Simulation summary

We ran r²SCAN+rVV10//rev-vdW-DF2 on an adlayer of CHC on Si-terminated TiSi(210) (axes b < c < a) (0.97 nm² cell) (remark: not checked against measurements; the surface itself rearranges; lies above a mixture of thinner and denser layers in rev-vdW-DF2) and found that its adlayer formation energy per adsorbate at 5.1/nm², with gaseous CH4 and H2 as reference states is 3.38 eV.

When a free-standing (100) film of 4 cation layers cut from body-centred tetragonal (P42/mnm) AlN (orientation given in the axes of a 5.3 × 5.3 × 3.1 Å cell, both faces clean) is calculated with r²SCAN+rVV10 (remark: the same calculation in HSE06 missed its lab check; the k-mesh can miss a band edge), the ionization energy (IE) from the bulk VBM to the mean vacuum level of the two faces is 6.17 eV.

We ran rev-vdW-DF2 on r²SCAN+rVV10 geometries on the reaction Si-N + NH3 → Si-NH2 + H-N of one molecule with one Si-N bond in Si-rich a-SiN:H with 13 at.% H (Si52N56H16 model) (at one reaction site screened for a low transition-state energy, with a 1.78 Å bond, first shell of attacked Si: 3 N and 1 Si, of leaving N: 3 Si at 103° and 113° from that bond) (remark: the same calculation in r2SCAN+rVV10 missed its lab check on reaction energies; the glass is a bond-switching model) and found that its overall reaction energy from the free gas molecule and guest-free glass to the product (negative if downhill) is -0.15 eV.

We ran harmonic transition-state theory on rev-vdW-DF2 on the decomposition of surface-bound CH2C(CH2)OH to surface-bound CH2C(CH)OH and hydrogen adatom on Ir(111) (remark: this method missed its lab check on barriers) and found that its log10 of the forward rate coefficient in s⁻¹ at 200 °C is 8.0, its log10 of the forward rate coefficient in s⁻¹ at 300 °C is 8.8, its log10 of the forward rate coefficient in s⁻¹ at 400 °C is 9.4 and its log10 of the reverse reaction rate per site in s⁻¹ at unit coverages and 300 °C is 7.1.

We ran B2GP-PLYP-D3(BJ)//ωB97X-D3(BJ) on gaseous FeCl2(CO)2⁻ (quartet, anion of: dicarbonyldichloroiron) (remark: spin-contaminated) and found that its E_el(doublet) − E_el(quartet) is 0.69 eV.

When an O atom (neighbours In at 2.06 Å (which has 5 O), In at 2.11 Å (5 O), In at 2.11 Å (6 O); 2.98 Å from the defect) at an O vacancy holding one H (charge +1; as H on metal; the missing O was bonded to 4 In; nearest metals In at 2.1 Å, In at 2.2 Å, In at 2.3 Å, In at 2.6 Å and In at 3.5 Å) in amorphous In-Ga-Zn oxide (In:Ga:Zn = 10:1:1) is calculated with LAK on r²SCAN geometries (remark: such values missed their lab check; a learned potential made the glass), the oxygen-17 quadrupolar coupling C_Q is 5.08 MHz and the electric-field-gradient (EFG) asymmetry η is 0.67.

When P42/nmc-phase ZrO2 whose cation sites are 6.25% Gd and whose O sites are 1.56% vacant, the vacancies compensating the dopant (on a (001) polar-phase template at -2% epitaxial strain, in its own energetically favored orientation, one Zr30Gd2O63 quasirandom configuration) is calculated with LDA (remark: the same calculation in r2SCAN+rVV10 missed its lab check), the total energy relative to the ferroelectric orthorhombic (Pca2_1) film is -37.6 meV per formula unit.

We ran LC-ωPBE + transition-state theory with a kT/h prefactor on a C_3≡Si• defect near the interface of SiO2 on the polar faces of 4H-SiC (0.8 Å into the 4H-SiC from interface 1, the Si face, (0001), of 4H-SiC against SiO2, total charge 0, reaction: Si• + HCl → Si-Cl + H) (remark: one path at one site in one model; the released atom ends up bonded, not free; an end point may not be fully relaxed; not checked against measurements) and found that its log10 k_r (s⁻¹, ZPE-corrected, T = 125 °C) is -21.3 and its log10 k_r (s⁻¹, ZPE-corrected, T = 400 °C) is -7.1.

When Ni at the Σ3 (112)[1-10] symmetric tilt grain boundary in fcc Cu (1.6 solute atoms per nm²) is calculated with PBEsol (remark: the same calculation in r2SCAN missed its lab check; the solute's site lies off the boundary plane), the minimum segregation energy over all sites, relative to the most stable bulk Cu site (negative if bound) is -0.01 eV.

When the etch step (*O)3Si(OH) + HI(g) → (*O)3SiI + H2O(g) (HI replacing OH) on amorphous SiO2 with 4.1 OH per nm² (at a site where one Si atom starts bonded to O at 1.59, O at 1.61, O at 1.64, O at 1.65 Å, 1.45 nm² cell) is calculated with rev-vdW-DF2//r²SCAN+rVV10 (remark: r2SCAN+rVV10 missed its lab check on barriers; a lower path may exist; one patch of a glass that a learned potential made; one site of one small amorphous model; the surface is metastable, as it has a lower form), the intrinsic activation energy (relative to the adsorbed reactant) is 1.55 eV, the relative energy of the transition state, with the separated reactants as zero is 1.18 eV and the reverse activation energy from the adsorbed products is 1.03 eV.

When ordered Sn-for-Si substitution (1 per 32 Si sites) in silicon (Si) (Fd-3m) (electrically neutral I-43m cell of Si31Sn, shear loading along [11-2] on (111), fully relaxed apart from the imposed shear) is calculated with RPBE (remark: not checked against measurements; earlier instabilities weren't tested), the theoretical shear strength at the first true-stress peak is 7.28 GPa, the engineering shear strain at peak shear stress is 28 % and the change in ideal shear strength relative to the pure host is -6.7 %.

We ran r²SCAN with a full core hole on an O atom (neighbours In at 2.14 Å (which has 5 O), In at 2.15 Å (6 O), In at 2.18 Å (6 O), Ga at 2.28 Å (5 O)) in a-In–Ga–Zn–O with cation ratio In:Ga:Zn = 2:1:2 (no defects, quench #4, broadening = 1 eV, energy calibrated to expt. ZnO peak) (remark: such values missed their lab check; a learned potential made the glass) and found that its O K-edge absorption onset at a cross section of 0.25 Mb is 531.73 eV, its intensity-weighted mean energy of the O K-edge absorption (528–548 eV) is 538.03 eV, its energy of the 1st of 4 peaks in the oxygen K-edge X-ray absorption spectrum is 533.2 eV, its absorption peak position E_peak at the O K edge (peak 2 of 4) is 536.0 eV, its O K-edge photoabsorption peak location (no. 3 of 4) is 539.4 eV and its energy of the 4th of 4 peaks in the oxygen K-edge X-ray absorption spectrum is 546.1 eV.

We ran B2GP-PLYP-D3(BJ)//ωB97X-D3(BJ) on gaseous ZnMe(SiCl3) (name: methyl(trichlorosilyl)zinc) (remark: not checked against measurements) and found that its vertical ionization potential is 9.43 eV, its adiabatic ionisation energy is 8.86 eV, its adiabatic electron affinity is 0.62 eV and its first VDE of the corresponding monoanion is 1.56 eV.

When an antiparallel bilayer of WS2 midway between AbA BaB and AbA CbC stacking (site letters run upward through the stack, cations lowercase and anions uppercase) is calculated with RPA@PBEsol on r²SCAN+rVV10 geometries (remark: not checked against measurements; sensitive to the layer spacing, which this method didn't relax), the total energy minus that of the AbA BaB stacking sequence is 18.95 meV per unit cell.

We ran binary-encounter-Bethe (BEB) theory on Hartree-Fock orbitals with an ωB97M-V threshold on gaseous MoO2(OMe)2 (name: dimethoxodioxomolybdenum) (remark: not checked against measurements; Hartree-Fock's electronic state may differ from DFT's) and found that its total cross section for ionization by electron impact at 100 eV is 14.1 Å², its total cross section for ionization by electron impact at 200 eV is 12.1 Å², its total cross section for ionization by electron impact at 500 eV is 7.52 Å² and its total cross section for ionization by electron impact at 1000 eV is 4.67 Å².

We ran ωB97X-D3(BJ) on gaseous Ir(Me-amd)(cod) (name: (1,5-cyclooctadiene)(N,N'-dimethylacetamidinato)iridium) and found that its distance from central Ir to ligand N is 2.090 Å, its shortest central atom–ligand distance d(Ir–C) is 2.086 Å, its maximum Ir–C distance (central atom to ligand) is 2.105 Å, its N–Ir–N interatomic angle is 63 °, its smallest N-Ir-cod angle is 148 degrees and its largest N-Ir-cod angle is 149 degrees.